DFT results

Sc3Au2Al4 [C2/m] by PBEsol → near-Fermi-level density of states (DOS, window half-width ≈ 0.4 eV) 0.613 states/eV per atom
CoIn6Bi2 [No. 189] by HSE06 → near-Fermi-level density of states (DOS, window half-width ≈ 0.2 eV) 0.479 states/eV per atom
ZnIr2Pd5 [No. 74] by r2SCAN → ρ_calc 13.98 g/cm3, average nearest-neighbour interatomic distance 2.700 Å, a 7.757 Å, cell length b 7.761 Å, unit cell dimension c 7.751 Å, average distance between Ir and its 12 nearest neighbours 2.737 Å
AgCdGaTe3 [Cc] by mTASK → calculated E_gap 0.87 eV